DFT results

ordered Hf₀.₅Zr₀.₅O₂ (Pc, no. 7), W–Al complex (W_Hf–Al_Zr), an ordered alloy, in its lowest form at each charge | HSE06 hybrid DFT (remark: not checked against measurements) | change in formation energy at a hydrostatic volume change of -1.5% (charge +1, Fermi level at the valence band top): -163 meV | change in formation energy at -2% biaxial strain in the (001) plane (charge +1, Fermi level at the valence band top): -354 meV | change in formation energy at -1% strain under uniaxial stress along [100] (charge +1, Fermi level at the valence band top): 40 meV | change in formation energy at +1% strain under uniaxial stress along [100] (charge +1, Fermi level at the valence band top): -71 meV
Ga1 N1, Ge–Be complex (Ge_Ga–Be_Ga), in its lowest form at each charge | HSE06 hybrid DFT (remark: not checked against measurements) | change in formation energy at a hydrostatic volume change of -1.5% (charge 0): -162 meV | change in formation energy at a hydrostatic volume change of +1.5% (charge 0): 153 meV | change in formation energy at -2% biaxial strain in the (001) plane (charge 0): -365 meV | change in formation energy at +2% biaxial strain in the (001) plane (charge 0): 316 meV | change in formation energy at -1% strain under uniaxial stress along [100] in the most favourable orientation (charge 0): -60 meV | change in formation energy at +1% strain under uniaxial stress along [100] in the most favourable orientation (charge 0): 56 meV
α-Al₂O₃ (R-3c, no. 167), Hf–C complex (Hf_Al–C_O), in its lowest form at each charge | HSE06 hybrid DFT (remark: not checked against measurements) | change in formation energy at a hydrostatic volume change of -1.5% (charge +1, Fermi level at the valence band top): 364 meV | change in formation energy at a hydrostatic volume change of +1.5% (charge +1, Fermi level at the valence band top): -356 meV | change in formation energy at -2% biaxial strain in the (001) plane (charge +1, Fermi level at the valence band top): 976 meV | change in formation energy at +2% biaxial strain in the (001) plane (charge +1, Fermi level at the valence band top): -730 meV | change in formation energy at -1% strain under uniaxial stress along [100] in the most favourable orientation (charge +1, Fermi level at the valence band top): 153 meV | change in formation energy at +1% strain under uniaxial stress along [100] in the most favourable orientation (charge +1, Fermi level at the valence band top): -142 meV
4H-SiC, Al–Al complex (Al_Si–Al_Si), in its lowest form at each charge | HSE06 hybrid DFT (remark: the spin is unsure; not checked against measurements) | change in formation energy at a hydrostatic volume change of -1.5% (charge 0): 158 meV | change in formation energy at a hydrostatic volume change of +1.5% (charge 0): -157 meV | change in formation energy at -2% biaxial strain in the (001) plane (charge 0): 196 meV | change in formation energy at -1% strain under uniaxial stress along [100] in the most favourable orientation (charge 0): 22 meV | change in formation energy at +1% strain under uniaxial stress along [100] in the most favourable orientation (charge 0): -64 meV
monoclinic HfO₂ (P2₁/c, no. 14), vacancy–Sr complex (v_O–Sr_Hf), in its lowest form at each charge | HSE06 hybrid DFT (remark: not checked against measurements) | change in formation energy at a hydrostatic volume change of -1.5% (charge -2, Fermi level at the valence band top): 208 meV | change in formation energy at a hydrostatic volume change of +1.5% (charge -2, Fermi level at the valence band top): -195 meV | change in formation energy at -2% biaxial strain in the (001) plane (charge -2, Fermi level at the valence band top): 574 meV | change in formation energy at +2% biaxial strain in the (001) plane (charge -2, Fermi level at the valence band top): -511 meV | change in formation energy at -1% strain under uniaxial stress along [100] (charge -2, Fermi level at the valence band top): 121 meV | change in formation energy at +1% strain under uniaxial stress along [100] (charge -2, Fermi level at the valence band top): -132 meV
monoclinic ZrO₂, Ti–Ca complex (Ti_Zr–Ca_Zr), in its lowest form at each charge | HSE06 hybrid DFT (remark: the pair may not be bound; the supercell may bias an open shell's anisotropy; not checked against measurements) | change in formation energy at a hydrostatic volume change of -1.5% (charge -3, Fermi level at the valence band top): 159 meV | change in formation energy at a hydrostatic volume change of +1.5% (charge -3, Fermi level at the valence band top): -125 meV | change in formation energy at -2% biaxial strain in the (001) plane (charge -3, Fermi level at the valence band top): 512 meV | change in formation energy at +2% biaxial strain in the (001) plane (charge -3, Fermi level at the valence band top): -385 meV | change in formation energy at -1% strain under uniaxial stress along [100] (charge -3, Fermi level at the valence band top): 150 meV | change in formation energy at +1% strain under uniaxial stress along [100] (charge -3, Fermi level at the valence band top): -151 meV
alpha-quartz SiO2 (P3221), N on O's site next to S on O's site, in its lowest form at each charge | HSE06 hybrid DFT (remark: not checked against measurements) | change in formation energy at a hydrostatic volume change of -1.5% (charge +1, Fermi level at the valence band top): -32 meV | change in formation energy at a hydrostatic volume change of +1.5% (charge +1, Fermi level at the valence band top): 49 meV | change in formation energy at -2% biaxial strain in the (001) plane (charge +1, Fermi level at the valence band top): -151 meV | change in formation energy at +2% biaxial strain in the (001) plane (charge +1, Fermi level at the valence band top): 240 meV | change in formation energy at -1% strain under uniaxial stress along [100] in the most favourable orientation (charge +1, Fermi level at the valence band top): -72 meV | change in formation energy at +1% strain under uniaxial stress along [100] in the most favourable orientation (charge +1, Fermi level at the valence band top): 16 meV
Al1 N1, Zn–Ge complex (Zn_Al–Ge_Al), in its lowest form at each charge | HSE06 hybrid DFT (remark: the pair may not be bound; not checked against measurements) | change in formation energy at a hydrostatic volume change of -1.5% (charge -2, Fermi level at the valence band top): 268 meV | change in formation energy at a hydrostatic volume change of +1.5% (charge -2, Fermi level at the valence band top): -269 meV | change in formation energy at -2% biaxial strain in the (001) plane (charge -2, Fermi level at the valence band top): 600 meV | change in formation energy at +2% biaxial strain in the (001) plane (charge -2, Fermi level at the valence band top): -686 meV | change in formation energy at -1% strain under uniaxial stress along [100] in the most favourable orientation (charge -2, Fermi level at the valence band top): 111 meV | change in formation energy at +1% strain under uniaxial stress along [100] in the most favourable orientation (charge -2, Fermi level at the valence band top): -130 meV
As1 Ga1, C–As complex (C_As–As_Ga), in its lowest form at each charge | HSE06 hybrid DFT | change in formation energy at a hydrostatic volume change of -1.5% (charge -1, Fermi level at the valence band top): -119 meV | change in formation energy at a hydrostatic volume change of +1.5% (charge -1, Fermi level at the valence band top): 112 meV | change in formation energy at -2% biaxial strain in the (001) plane in the most favourable orientation (charge -1, Fermi level at the valence band top): -304 meV | change in formation energy at +2% biaxial strain in the (001) plane in the most favourable orientation (charge -1, Fermi level at the valence band top): -12 meV | change in formation energy at -1% strain under uniaxial stress along [110] in the most favourable orientation (charge -1, Fermi level at the valence band top): -119 meV | change in formation energy at +1% strain under uniaxial stress along [110] in the most favourable orientation (charge -1, Fermi level at the valence band top): -26 meV
diamond cubic Si (Fd-3m), Zn on Si's site next to Zn on Si's site, in its lowest form at each charge | HSE06 hybrid DFT (remark: the spin is unsure) | change in formation energy at a hydrostatic volume change of -1.5% (charge 0): 60 meV | change in formation energy at a hydrostatic volume change of +1.5% (charge 0): -66 meV | change in formation energy at -2% biaxial strain in the (001) plane in the most favourable orientation (charge 0): 41 meV | change in formation energy at +2% biaxial strain in the (001) plane in the most favourable orientation (charge 0): -161 meV | change in formation energy at -1% strain under uniaxial stress along [110] in the most favourable orientation (charge 0): -20 meV | change in formation energy at +1% strain under uniaxial stress along [110] in the most favourable orientation (charge 0): -63 meV
hexagonal La₂O₃ (P-3m1, no. 164), Zr–Y complex (Zr_La–Y_La), in its lowest form at each charge | HSE06 hybrid DFT (remark: not checked against measurements) | change in formation energy at a hydrostatic volume change of -1.5% (charge +1, Fermi level at the valence band top): -103 meV | change in formation energy at a hydrostatic volume change of +1.5% (charge +1, Fermi level at the valence band top): 80 meV | change in formation energy at -2% biaxial strain in the (001) plane (charge +1, Fermi level at the valence band top): -416 meV | change in formation energy at +2% biaxial strain in the (001) plane (charge +1, Fermi level at the valence band top): 363 meV | change in formation energy at -1% strain under uniaxial stress along [100] in the most favourable orientation (charge +1, Fermi level at the valence band top): -12 meV | change in formation energy at +1% strain under uniaxial stress along [100] in the most favourable orientation (charge +1, Fermi level at the valence band top): 32 meV